Simulation summary

Compound, Symmetry, Functional, Net magnetic moment [μB/atom]
EuGaN, P4/nmm, DFT-r2SCAN, 0.00
Bi2NpSe6Tl3, C2/m, r²SCAN+rVV10, 0.00
Ir2Pu, Fd-3m, DFT-r2SCAN, 0.00
C15Ce12Re5, P-62m, DFT-r2SCAN, 0.33